DFT results

HSEsol predicts that cubic Ba₃SbI₃ in Pm3̄m has a theoretical least direct gap of 1.28 eV, a theoretical band gap with spin-orbit coupling of 1.11 eV, a density of 4.55 g/cm³ and an energy above competing phases of 13 meV/atom.
DFT-r2SCAN gives rhombohedral Mg₃TiO₅ in R3̄m a theoretical least direct gap of 4.25 eV.
DFT-HSE06 gives monoclinic Na₃RuO₄ in P2/c a theoretical least direct gap of 2.93 eV.
DFT-r2SCAN predicts that monoclinic Mg₂ZrO₄ in P2/c has a theoretical least direct gap of 4.46 eV.
DFT-HSE06 gives trigonal NaScGaZr₂N₅ in P3m1 a theoretical least direct gap of 2.64 eV and a theoretical band gap with spin-orbit coupling of 1.85 eV.
r²SCAN+rVV10 predicts that cubic KTlGe₂Te₃ in P2₁3 has a theoretical least direct gap of 1.45 eV.
r²SCAN+rVV10 predicts that monoclinic InAlSe₂S in Cc has a theoretical least direct gap of 2.14 eV.
DFT-r2SCAN predicts that monoclinic RbInGeCl₆ in P2₁ has a theoretical least direct gap of 3.67 eV.
DFT-r2SCAN gives triclinic BaCrHfO₆ in P1̄ a theoretical least direct gap of 1.88 eV.
DFT-r2SCAN gives trigonal ScIn₄N₅ in P3m1 a theoretical least direct gap of 0.40 eV.
r²SCAN+rVV10 predicts that orthorhombic LaAgMgSe₃ in Pnma has a theoretical least direct gap of 1.45 eV.
DFT-HSE06 gives Ti2SiO6 in P-31m a theoretical least direct gap of 3.63 eV.